{"compound": "Ga_Al substitutional defect near the Al2O3/In0.5Ga0.5As(001) interface (cation-terminated In0.5Ga0.5As face)", "system": "2.0 Å into the amorphous Al2O3 from interface 2, the lower cation-terminated (001) face of In0.5Ga0.5As against Al2O3, at a site bonded to 4 O", "method": "r²SCAN", "remark": "one site in one model; shallow levels aren't counted; includes a wider rearrangement of the stack", "defect charge q stable over the whole In0.5Ga0.5As bandgap [e]": 0.00}